| Formula | Symmetry | Case | Method | Density of states within about 0.2 eV of the Fermi level [states/eV per atom] | Mean Fermi velocity [10⁵ m/s] |
|---|---|---|---|---|---|
| tetragonal HfNiZr₂ | P4/mmm, #123 | on the lattice of HfZr2Pd | HISS | 0.955 | 2.766 |